First-principles data

gaseous Si2 (name: disilicon) was studied in CCSD(T)//ωB97X-D3(BJ) (remark: not checked against measurements), where its IE_v equals 7.87 eV, its VEA equals 2.14 eV and its vertical electron detachment energy of the anion equals 2.21 eV.
Within PBE0-D3(BJ)//ωB97X-D3(BJ), gaseous MgCpH (name: (cyclopentadienyl)hydridomagnesium) (remark: not checked against measurements) is found to have an IE_v of 8.94 eV and an IP_ad of 8.49 eV.
Within ωB97M-V//ωB97X-D3(BJ), gaseous Sc(NH2) (name: amidoscandium) (remark: not checked against measurements; unsure, as CCSD(T) disagrees; not a one-electron transition, so may not be a spectrum's first strong band) is found to have an IE_v of 6.06 eV.
gaseous Ru(C6H6) (name: (benzene)ruthenium) was studied in r2SCAN-D4//ωB97X-D3(BJ) (remark: not checked against measurements), where its IE_v equals 6.37 eV, its IP_ad equals 6.33 eV, its VEA equals 0.59 eV, its adiabatic electron affinity (AEA) equals 0.65 eV and its vertical electron detachment energy of the anion equals 0.60 eV.